Calculated properties

When LiPdH (P-6m2) is calculated with isotropic Eliashberg theory in r2SCAN, the T<sub>c</sub> obtained from the isotropic Eliashberg equations with the r²SCAN functional is 0.5 K.

We ran isotropic Eliashberg theory in r2SCAN on TlPb<sub>6</sub>S<sub>7</sub> (R-3) and found that its T<sub>c</sub> obtained from the isotropic Eliashberg equations with the r²SCAN functional is 6.3 K.